Task: estimate the HSE06 result for C11H13NO (P2_1, monoclinic).
Answer: computed least direct gap 4.31 eV and computed band gap with spin-orbit coupling 4.19 eV